Calculated properties

Task: estimate the ωB97M-V//r²SCAN+rVV10 result for SiH2(NEt2)2 adsorbed on α-quartz SiO2(0001) with 9.7 geminal silanols per nm² (coverage 0.70 per nm², intact) (remark: the same calculation in r2SCAN+rVV10 missed its lab check).
Answer: adsorption energy (negative if bound) -0.76 eV